Simulation summary

compound, space group, system, functional, isotropic ¹³C hyperfine coupling a [MHz], axial ¹³C hyperfine coupling b (A∥ = a + 2b) [MHz], net spin on the atom (in its Voronoi cell) [electrons]
4H-carborundum, -, "C-Sc pair (C_i–Sc_Si), 4H polytype, charge 0, spin 1/2, on the quasi-cubic site of Si, about Cs symmetry, nucleus: C with 4 Si at 1.87 to 1.89 Å, 3.01 Å from the atom with the most spin, mean of 2 alike", DD-PBE0 on HSE06 geometries, 14.8, 1.97, 0.019
cubic carbon, Fd-3m, "substitutional In (In_C), charge +1, spin 1, about C3v symmetry, nucleus: C with 3 C at 1.50 Å and 1 In at 1.88 Å, 3.14 Å from the atom with the most spin", DD-PBE0 on HSE06 geometries, -3.91, -0.87, 0.002